Simulation summary

According to r2SCAN+rVV10, cubic Cs₃RbH₄ (Im3̄m, cubic) has an acceptor ionisation energy in the hydrogen-like model of 60.38 meV, an a_B* of a hydrogen-like acceptor of 9.1 Å, an ionisation energy of a hydrogen-like donor of 45.60 meV, an effective donor Bohr radius a_D of 12.0 Å and an ε_static (point-charge screening) of 13.3.